Computed values

Within HSE06 on r2SCAN geometries, an In atom (neighbours O at 2.08, 2.09, 2.11 and 2.12 Å; H at 2.00 Å; nearest metal Zn at 3.13 Å; 2.0 Å from the defect) at an O vacancy holding two H (charge +1; as two H on metals; the missing O was bonded to 2 In and 1 Ga; nearest metals Ga at 1.7 Å, In at 2.0 Å, In at 2.4 Å, Ga at 3.3 Å and Zn at 3.9 Å) in low-density a-InGaZnO₄ (ρ = 4.75 g/cm³) (remark: a learned potential made the glass; the structure isn't a minimum in HSE06; this method's Ga and In couplings were 30 to 70% too small in two measured radicals; the isotropic part lacks core polarization; this form is never the stable one in HSE06) is found to have an isotropic part of the ¹¹⁵In hyperfine tensor of -56.6 MHz, a smallest-magnitude principal value of the ¹¹⁵In hyperfine tensor of -55.4 MHz, a ¹¹⁵In hyperfine coupling tensor principal component (intermediate in magnitude) of -56.8 MHz and a principal value of A(¹¹⁵In) with the largest magnitude of -57.5 MHz.

N2O adsorbed on Ru(0001) precovered with 1.3 hfac per nm² (1.59 nm² cell, hfac: hexafluoroacetylacetonate) was studied in rev-vdW-DF2, where its shortest N–Ru bond length between adsorbate and surface equals 1.99 Å, its shortest O–Ru bond length between adsorbate and surface equals 2.09 Å, its d(N–N) in the adsorbate equals 1.38 Å and its N-O bond length of the adsorbed species equals 1.37 Å.

Within DFT-LDA, o-HfO₂ (Pca2₁, polar) ((011) film at +2% biaxial strain) (remark: not checked against measurements) is found to have an a-axis lattice parameter of 5.286 Å, a lattice constant b of 4.981 Å and a c of 5.013 Å.

Within r2SCAN on HSE06 geometries, a magnesium–carbon defect pair (MgSi–CO) in α-quartz SiO₂ (charge -1, spin 1/2, about C1 symmetry, nucleus: C with 1 O at 1.40 Å, 1 Si at 1.79 Å and 1 Mg at 2.06 Å, part of the defect and with the most spin) (remark: in a test radical the isotropic part was over 25% off the all-electron value) is found to have a ¹³C isotropic hyperfine parameter a_iso of 151 MHz and a ¹³C anisotropic hyperfine parameter b (A∥ = a + 2b) of 70.6 MHz.